First-principles data

At the revTPSS level, Al2Cu4NbTi (#123) (remark: doubtful: it includes the strain energy of another functional's geometry) shows a ΔH_f of -0.2 eV per atom.
According to r2SCAN+rVV10, HfNb3O8 (#71) has a ΔH_f of -3.0 eV per atom.
According to LDA, As4Ga3AlN8 (#156) (remark: doubtful: it includes the strain energy of another functional's geometry) has a ΔH_f of -0.2 eV per atom.
According to r2SCAN+rVV10, Pd4Co2Si3 (Amm2) (remark: doubtful) has a ΔH_f of -0.5 eV per atom.
At the PBEsol level, Cu3Co3Sb2 (#115) shows a ΔH_f of 0.1 eV per atom.
Experimentally, NiP3 (Im-3) has a formation enthalpy of -37.7 kcal/mol (298 K). According to r2SCAN, NiP3 (Im-3) (remark: doubtful: it includes the strain energy of another functional's geometry) has a ΔH_f of -0.3 eV per atom.
At the PBE level, MnV8Y3Ge10 (#8) shows a ΔH_f of -0.4 eV per atom.
In the lab, SiZrO4 (phase not stated) shows a formation enthalpy of -2033.4 kJ/mol, or -3.5125 eV/atom (298 K). At the LDA level, SiZrO4 (Pmmn) shows a ΔH_f of -3.0 eV per atom.
At the r2SCAN level, AlGa3SbAs3 (#8) (remark: doubtful: it includes the strain energy of another functional's geometry) shows a ΔH_f of -0.4 eV per atom.
In the lab, CdBr2 (R-3m) shows a formation enthalpy of -75.8 kcal/mol (298 K). At the SCAN level, CdCl2-type CdBr2 (remark: doubtful: it includes the strain energy of another functional's geometry) shows a ΔH_f of -1.2 eV per atom.
At the AM05 level, CsCl-type PdTi shows a ΔH_f of -0.5 eV per atom.
At the WC level, Na6GeTe (P-6m2) (remark: doubtful: it includes the strain energy of another functional's geometry) shows a ΔH_f of -0.3 eV per atom.
According to SevenNet-l3i5 (machine-learned potential), HfZrPb2O6 (#123) has a ΔH_f of -2.5 eV per atom.
According to PBEsol, GaScN2 (#156) has a ΔH_f of -1.1 eV per atom.
According to LAK, TiC3O8 (#12) (remark: doubtful: it includes the strain energy of another functional's geometry) has a ΔH_f of -0.2 eV per atom.
According to r2SCAN, TiZrHf2O8 (#21) has a ΔH_f of -3.7 eV per atom.